First-principles data

crystal, symmetry, system, method, remark, result
Zr2TaB6(11-21), "P6/mmm, hexagonal", -, r²SCAN, "on (11−21), next to B and Ta", barrier to splitting adsorbed H2 in r2SCAN 0.24 eV; transition-state energy for splitting H2 in r2SCAN -0.16 eV
Sc6As2S, C2/m, (310) surface, r²SCAN, "on (310), next to Sc", barrier to splitting adsorbed H2 in r2SCAN 0.20 eV; energy of H2's fragments side by side in r2SCAN -1.62 eV; transition-state energy for splitting H2 in r2SCAN -0.01 eV
strontium yttrium tantalate(10-1), "P21/c, monoclinic", -, r²SCAN, "on (10−1), next to O and Y", barrier to splitting adsorbed H2 in r2SCAN 0.46 eV; barrier to splitting gaseous H2 in r2SCAN 0.31 eV; energy of H2's fragments side by side in r2SCAN -0.66 eV; transition-state energy for splitting H2 in r2SCAN 0.31 eV
Zr3N2, R-3c, (01-12) surface, r²SCAN, "on (01−12), next to Zr", barrier to splitting adsorbed H2 in r2SCAN 0.06 eV; energy of H2's fragments side by side in r2SCAN -1.54 eV; transition-state energy for splitting H2 in r2SCAN -0.34 eV